{"compound": "GeN₂H₂", "space_group": "I4̄2d, no. 122", "method": "r²SCAN", "mass density [g/cm³]": 3.22, "ΔE vs. competing phases [meV per atom]": 10, "cohesive energy (E_coh) [eV atom⁻¹]": 3.87}
{"compound": "NiAlF₅", "space_group": "Immm, no. 71", "method": "r2SCAN+U", "atomic volume [Å3/atom]": 11.3}
{"compound": "Rb₃BP₂", "space_group": "C2/c, no. 15", "method": "HSE06", "computed minimum direct band gap [eV]": 2.56}
{"compound": "NaBC2O6", "space_group": "C2", "method": "HSE06", "net magnetic moment μ [μB per atom]": 0.00}
{"compound": "TlRuF₆", "space_group": "R3̄m, no. 166", "method": "r²SCAN", "maximum atomic magnetic moment μ_max [Bohr magnetons]": 1.62, "μ0M [T]": 0.00, "energy gain of the FM state over the most stable alternative spin configuration [meV per magnetic atom]": -4}
{"compound": "RbZn₄As₃", "space_group": "P4/mmm, no. 123", "method": "r²SCAN", "shear modulus [GPa]": 22, "modulus of elasticity in tension [GPa]": 54}
{"compound": "MnTi(BO₃)₂", "space_group": "R3̄, no. 148", "system": "gap: HSE06, wavelength: 589, thickness: 500", "method": "an independent-particle absorption spectrum (r2SCAN+U, shifted to HSE06's gap)", "Vd": 14.7}
{"compound": "Co₂(TeO₃)Cl₂", "space_group": "P2₁/m, no. 11", "method": "r2SCAN+rVV10", "maximum atomic magnetic moment μ_max [Bohr magnetons]": 2.50, "μ0M [T]": 0.00, "energy gain of the FM state over the most stable alternative spin configuration [meV per magnetic atom]": -19}
{"compound": "NbOBr₂", "space_group": "C2, no. 5", "method": "vdW-DF3-opt2", "formation enthalpy [eV atom⁻¹]": -1.65}
{"compound": "La₂ThSnSe₃", "space_group": "Cc, no. 9", "method": "HSE06", "computed band gap [eV]": 0.37}
{"compound": "Li2Sr2O3", "space_group": "I213", "method": "HSE06", "formation enthalpy [eV atom⁻¹]": -2.24}
{"compound": "AcAlI", "space_group": "P3̄m1, no. 164", "method": "rev-vdW-DF2", "mass density [g/cm³]": 5.91, "ΔE vs. competing phases [meV per atom]": -2, "N(EF) [per eV per atom]": 0.67}